{"formula": "monolayer PtSe2 stacked on monolayer SnSe2", "xc": "r2SCAN+rVV10 with HSE06 band edges", "CBO (top layer − the bottom layer) [eV]": 0.967}
{"formula": "cubic CoSi(100) grown on orthorhombic GeAsSe(001)", "xc": "r2SCAN+rVV10", "shortest film–substrate distance [Å]": 2.27, "interface dipole [eV]": -0.181}
{"formula": "monolayer CdCl2 stacked on monolayer MgAl2Se4", "xc": "HSE06 with r2SCAN's spin-orbit shift", "calculated band gap of the bottom layer [eV]": 2.10, "calculated band gap of the top layer [eV]": 5.39}
{"formula": "monoclinic As2S3(010) on rhombohedral GeSb2Te4(0001)", "xc": "r2SCAN+rVV10 with HSE06 band edges", "VBO (film − the substrate) [eV]": -1.47, "CBO (film − the substrate) [eV]": 1.01}
{"formula": "Pnna BiNbO4(010) on I4/mcm Ba3SiO5(110)", "xc": "r2SCAN+rVV10 with HSE06 band edges", "VBO (film − the substrate) [eV]": -1.11, "CBO (film − the substrate) [eV]": -1.91}
{"formula": "hexagonal VB2(10-11) grown on rhombohedral AlF3(11-20)", "xc": "r2SCAN+rVV10", "remark": "this method failed a lab check: work of separation", "work of separation [J/m2]": 0.488}
{"formula": "a-Er0.5Si0.5O1.5N0.17/4H-SiC interface", "xc": "r2SCAN with hybrid band edges", "remark": "a learned potential made the glass; 4f levels left out", "valence-edge offset (barrier for holes) [eV]": 1.66}
{"formula": "SrSnO3/K0.5Ag0.5Ta0.75Sb0.25O3 on K0.5Ag0.5Ta0.75Sb0.25O3(001)", "xc": "a dielectric-dependent hybrid with spin–orbit coupling", "VBO (first layer − the second layer) [eV]": -0.596, "calculated band gap of the first layer [eV]": 4.53, "calculated band gap of the second layer [eV]": 3.87}
{"formula": "fcc Rh(111) grown on tetragonal AlInAs2(100) [zincblende (110)], fit 4", "xc": "r2SCAN+rVV10", "remark": "this method failed a lab check: work of separation", "work of separation [J/m2]": 2.89}
{"formula": "RbOs2O6", "sg": "Fd-3m", "xc": "r²SCAN", "D_calc [g cm⁻³]": 7.22, "energy relative to competing phases [meV/atom]": -27, "cohesion energy [eV atom⁻¹]": 5.12, "density of states at the Fermi energy [per eV per atom]": 0.25}
{"formula": "monolayer YOBr stacked on monolayer HfS2", "xc": "r2SCAN+rVV10 with HSE06 band edges", "remark": "this method failed a lab check: barrier for holes", "VBO (bottom layer − the top layer) [eV]": 1.14}
{"formula": "Fm-3m ThN(111) on C2/m Lu2Si2O7(010), fit 3", "xc": "r2SCAN+rVV10 with HSE06 band edges", "remark": "this method failed a lab check: a barrier's change between two metals on one substrate", "n-SBH [eV]": 2.16, "p-SBH [eV]": 4.57}